Crystal, Space group, Method, Average volume per atom [Å³/atom]
trigonal ZrCuAuP₂, "P3m1, no. 156", r2SCAN, 17.0